Compound  Space group  System  Method  Remark  Result  experiment
Li₃PS₄ (lithium thiophosphate)  P4̄3m  -  HSE06+BSE  -  binding energy of the first direct exciton 1.640 eV; real part of the complex refractive index at 589 nm with excitonic effects 1.863  -
tetragonal magnesium hydride  -  -  HSE06+BSE  -  binding energy of the first direct exciton 0.427 eV; energy of the first bright exciton 5.417 eV; real part of the complex refractive index at 589 nm with excitonic effects 2.209  refractive index = 1.95 (at 589 nm, middle principal value)
RbMgN₃O₆  R3  -  HSE06+BSE  -  binding energy of the first direct exciton 3.721 eV; energy of the first bright exciton 3.393 eV  -
Y2B2O4SeS  Cm  -  HSE06+BSE  -  binding energy of the first direct exciton 0.820 eV; energy of the first bright exciton 3.274 eV; real part of the complex refractive index at 589 nm with excitonic effects 2.175  -
BSeF  Amm2  in the unit cell of BSF  HSE06+BSE  -  binding energy of the first direct exciton 1.193 eV; energy of the first bright exciton 2.123 eV  -
ScGaAl2N4  P3m1  +1% uniaxial strain along [0001]  HSE06+BSE  -  binding energy of the first direct exciton 0.337 eV; energy of the first bright exciton 3.905 eV; real part of the complex refractive index at 589 nm with excitonic effects 2.421  -
Na3HF2  Immm  +0.8% uniaxial strain along [001]  G0W0+BSE  -  binding energy of the first direct exciton 1.950 eV; energy of the first bright exciton 7.364 eV; real part of the complex refractive index at 589 nm with excitonic effects 1.468  -
Sr₃Ti₂ZrO₉  P3̄m1  -2.4% biaxial strain parallel to (0001)  G0W0+BSE  -  binding energy of the first direct exciton 0.517 eV; energy of the first bright exciton 4.009 eV; real part of the complex refractive index at 589 nm with excitonic effects 2.224  -
CaMoO₄ (calcium molybdate)  Cmcm  -  G0W0+BSE  -  binding energy of the first direct exciton 1.851 eV; energy of the first bright exciton 4.775 eV; real part of the complex refractive index at 589 nm with excitonic effects 1.904  CaMoO4 (powellite, I41/a): refractive index = 1.97 (at 589 nm, single listed index)
M-type lutetium tantalate  -  -  HSE06+BSE  doubtful  binding energy of the first direct exciton 0.835 eV; real part of the complex refractive index at 589 nm with excitonic effects 2.192  -
CsHO  Cmc2₁  in the unit cell of RbHO  G0W0+BSE  -  binding energy of the first direct exciton 0.670 eV; energy of the first bright exciton 5.673 eV; real part of the complex refractive index at 589 nm with excitonic effects 1.827  -
fergusonite LuNbO4  C2/c  +1% biaxial strain in the (001) plane  HSE06+BSE  doubtful  binding energy of the first direct exciton 0.835 eV; energy of the first bright exciton 4.857 eV; real part of the complex refractive index at 589 nm with excitonic effects 2.228  -
Cs₂LiBiCl₆  Fm3̄m  -  G0W0+BSE  -  binding energy of the first direct exciton 1.077 eV; energy of the first bright exciton 5.189 eV; real part of the complex refractive index at 589 nm with excitonic effects 1.835  -
LiMgN₃O₆  R3m  -  HSE06+BSE  -  binding energy of the first direct exciton 3.504 eV; energy of the first bright exciton 3.020 eV  -
AlB₂N₃  I4̄m2  pressurized to 1.5 GPa  HSE06+BSE  -  binding energy of the first direct exciton 0.386 eV; energy of the first bright exciton 4.574 eV; real part of the complex refractive index at 589 nm with excitonic effects 2.219  -
N (nitrogen)  P6₃/mmc  under uniaxial strain of +3% in the [112̄0] direction  HSE06+BSE  -  binding energy of the first direct exciton 6.205 eV; energy of the first bright exciton 7.439 eV; real part of the complex refractive index at 589 nm with excitonic effects 1.390  unstrained N2 (solid): refractive index = 1.22 (4 K)
Rb₂CaZnF₆  Fm3̄m  in the unit cell of Rb₂CaCdF₆  HSE06+BSE  -  binding energy of the first direct exciton 2.319 eV; energy of the first bright exciton 6.654 eV; real part of the complex refractive index at 589 nm with excitonic effects 1.528  -
LiCN (lithium cyanide)  Pmmn  -  HSE06+BSE  -  binding energy of the first direct exciton 2.227 eV; energy of the first bright exciton 4.314 eV; real part of the complex refractive index at 589 nm with excitonic effects 1.804  -
SrN₃Br  P2₁/m  -  HSE06+BSE  -  binding energy of the first direct exciton 2.110 eV; real part of the complex refractive index at 589 nm with excitonic effects 2.002  -
RaInO₆I  P312  -  HSE06+BSE  -  binding energy of the first direct exciton 1.214 eV; real part of the complex refractive index at 589 nm with excitonic effects 1.877  -
SiCl₄ (silicon tetrachloride)  I4̄3m  -  HSE06+BSE  -  binding energy of the first direct exciton 3.083 eV; energy of the first bright exciton 5.439 eV; real part of the complex refractive index at 589 nm with excitonic effects 1.619  -
Ba₃Sc₂O₆  I4/mmm  -  HSE06+BSE  -  binding energy of the first direct exciton 0.642 eV; real part of the complex refractive index at 589 nm with excitonic effects 2.040  -
HfZrO4  I-4m2  -  HSE06+BSE  -  binding energy of the first direct exciton 0.589 eV; energy of the first bright exciton 5.108 eV; real part of the complex refractive index at 589 nm with excitonic effects 2.141  -
rock-salt AgCl  Fm-3m  +1.6% uniaxial strain along [111]  HSE06+BSE  -  binding energy of the first direct exciton 0.497 eV  unstrained AgCl (Fm-3m): exciton binding energy = 30 meV